DFT results

free-standing (110) slab of monoclinic (P21/c) Hf0.5Zr0.5O2 with 8 cation layers, Hf and Zr planes interleaved one by one, 2×1 periodic cell, both faces bare
functional: r2SCAN+rVV10
remark: the same calculation in HSE06 missed its lab check; the k-mesh can miss a band edge
ionisation energy from the bulk band edge (face with the higher vacuum level): 6.16 eV
bulk-based ionization potential (IP) of the surface with lower E_vac: 6.11 eV

a free-standing (111) film of 2 cation layers cut from polar orthorhombic (Pca21) HfO2, polar axis c, with 4 H2O taken up on each face per 45 Å² cell
functional: r2SCAN+rVV10
remark: not checked against measurements; some molecules are loosely bound and turn easily; sensitive to the arrangement of H; the k-mesh can miss a band edge
IE (positive polar face): 5.66 eV
ionization potential of the negatively polarized surface: 6.05 eV
electron affinity E_vac − E_C on the side with positive bound polarization charge: 1.00 eV
electron affinity of the negative polar surface: 1.39 eV
theoretical band gap (counting any surface states): 4.66 eV

free-standing (101) slab of monoclinic (P21/c) ZrO2 with 7 cation layers, pristine surface
functional: HSE06 on r2SCAN+rVV10 geometries
remark: not checked against measurements; the k-mesh can miss a band edge
ionisation energy (mean of both faces): 7.06 eV
E_vac − E_CBM averaged over both faces: 1.52 eV
theoretical band gap (counting any surface states): 5.54 eV

free-standing (001) slab of monoclinic (P21/c) HfO2 with 6 cation layers, 2×1 cell, bare, doped with 1 Al for Hf and 1 interstitial H per 53 Å² cell, dopants in the second cation layer
functional: one-shot HSE06 on r2SCAN+rVV10 orbitals and geometries
remark: not checked against measurements; the k-mesh can miss a band edge
ionisation energy I for the face near the dopant sites: 7.91 eV
ionisation potential of the surface furthest from the dopants: 8.17 eV
surface electron affinity on the side of the slab closer to the dopants: 2.52 eV
far-side electron affinity: 2.78 eV
theoretical band gap (counting any surface states): 5.39 eV